1. HCl on α-cristobalite SiO₂(101) with 2.4 trimethylsiloxy and 2.4 OH groups per nm², coverage 0.61 per nm², intact: HSE06-D3//r2SCAN+rVV10 (remark: not checked against measurements; distant slab atoms move, so it may depend on the cell's size; one of several forms of this termination) E_slab+ads − E_slab − E_ads,free -0.49 eV